At the rev-vdW-DF2//r2SCAN+rVV10 level, Zr(NMe2)4 adsorbed on Si(100)-(2×1), with one F on each dimer atom (coverage 0.85 per nm², reacted: split into ZrC4H12N2F2 (with F2 from the surface, unbound) and 2 × C2H6N (on Si), 2 Zr-N bonds opened) (remark: not checked against measurements; other products may be lower) shows a reactive adsorption energy relative to the gas-phase molecule (negative = exothermic) of -2.39 eV.

According to r2SCAN+rVV10, CoCp(CO)2 adsorbed on bare W(110) (coverage 0.88 per nm², reacted: split into CoC6H5O (on W) and CO (on W), 1 Co-C bond opened) (remark: this method missed its lab check; other products may be lower) has a reactive adsorption energy relative to the gas-phase molecule (negative = exothermic) of -5.15 eV.

According to rev-vdW-DF2//r2SCAN+rVV10, Ti(NEtMe)4 adsorbed on α-cristobalite SiO2(101) with 4.9 single silanols per nm² (coverage 0.61 per nm², reacted: TiC12H33N4 (with H from the surface, on O)) (remark: the same calculation in r2SCAN+rVV10 missed its lab check; other products may be lower) has a reactive adsorption energy relative to the gas-phase molecule (negative = exothermic) of -1.72 eV.

According to ωB97M-V//r2SCAN+rVV10, EtSH adsorbed on bare amorphous InGaZnO4 (coverage 0.86 per nm², reacted: split into C2H5S (on Zn) and H (on O), 1 S-H bond opened) (remark: not checked against measurements; one small patch, and a learned potential made the glass; other products may be lower) has a reactive adsorption energy relative to the gas-phase molecule (negative = exothermic) of -2.28 eV.

According to rev-vdW-DF2//r2SCAN+rVV10, acetic acid adsorbed on bare bixbyite In2O3(111) (coverage 0.56 per nm², reacted: split into C2H3O2 (on In) and H (on O), 1 O-H bond opened) (remark: other products may be lower) has a reactive adsorption energy relative to the gas-phase molecule (negative = exothermic) of -2.27 eV.

At the r2SCAN+rVV10 level, GaCl$_{3}$ on clean Ru(0001) (coverage 0.99 per nm², reacted: split into GaCl (on Ru) and 2 × Cl (on Ru), 2 Ga-Cl bonds opened) (remark: this method missed its lab check; counts from the monomer, though the vapour can be largely dimers; other products may be lower) shows a reactive adsorption energy relative to the gas-phase molecule (negative = exothermic) of -4.46 eV.

According to rev-vdW-DF2//r2SCAN+rVV10, PCl$_{3}$ adsorbate on a hydroxylated monoclinic HfO$_{2}$($\bar{1}$11) surface with terminal and bridging OH coverages of 2.3 and 2.3 per nm², respectively (coverage 0.76 per nm², reacted: split into PCl2 (on Hf and O) and Cl (on Hf), 1 P-Cl bond opened) (remark: not checked against measurements; other products may be lower) has a reactive adsorption energy relative to the gas-phase molecule (negative = exothermic) of -2.23 eV.

At the rev-vdW-DF2//r2SCAN+rVV10 level, Si$_{2}$Cl$_{6}$ on the bare (110) surface of rutile TiO$_{2}$ (coverage 0.87 per nm², reacted: split into Si2Cl4 (on O) and 2 × Cl (on Ti), 2 Si-Cl bonds opened) (remark: not checked against measurements; depends on the slab's thickness; other products may be lower) shows a reactive adsorption energy relative to the gas-phase molecule (negative = exothermic) of -2.77 eV.

According to RPBE-D3//r2SCAN+rVV10, atomic H adsorbed on GaAs(100)-(2×2), ending in As dimers with one H each (coverage 0.78 per nm², reacted: H2 (with H from the surface, unbound)) (remark: not checked against measurements; other products may be lower) has a reactive adsorption energy relative to the gas-phase molecule (negative = exothermic) of -1.67 eV.

According to r2SCAN+rVV10, Si$_{2}$Cl$_{6}$ on clean Mo(110) (coverage 0.89 per nm², reacted: split into 2 × SiCl (on Mo) and 4 × Cl (on Mo), 1 Si-Si and 4 Si-Cl bonds opened) (remark: this method missed its lab check; other products may be lower) has a reactive adsorption energy relative to the gas-phase molecule (negative = exothermic) of -9.18 eV.

According to HSE06-D3//r2SCAN+rVV10, methanol on the bare AlN(10$\bar{1}$0) surface (coverage 1.08 per nm², reacted: split into CH3O (on Al) and H (on N), 1 O-H bond opened) (remark: not checked against measurements; other products may be lower) has a reactive adsorption energy relative to the gas-phase molecule (negative = exothermic) of -3.12 eV.

At the RPBE-D3//r2SCAN+rVV10 level, ZrCp(NMe2)3 adsorbed on β-Si3N4(0001) with 6.0 OH and 6.0 NH per nm² (coverage 0.67 per nm², reacted: ZrC11H24N3 (with H from the surface, on O)) (remark: not checked against measurements; the surface is metastable, as it has a lower form; other products may be lower) shows a reactive adsorption energy relative to the gas-phase molecule (negative = exothermic) of -1.38 eV.